{"formula": "ordered W0.5Mo0.5S1.25Te0.75", "sg": "P3m1", "case": "-2.4% uniaxial strain parallel to [11-20]", "xc": "r2SCAN+D3(BJ)", "volume [Å³ per atom]": 20.0}
{"formula": "ordered NaIn0.5Ga0.5Te2", "sg": "Amm2", "xc": "WC", "remark": "doubtful: it includes the strain energy of another functional's geometry", "energy of formation [eV per atom]": -0.48}
{"formula": "B7N3P3As", "sg": "Imm2", "xc": "GFN1-xTB (tight binding)", "calculated smallest direct gap [eV]": 2.404}
{"formula": "SrFeN2", "sg": "Cmce", "xc": "r2SCAN+rVV10", "density of states within about 0.4 eV of the Fermi level [states/eV per atom]": 0.612}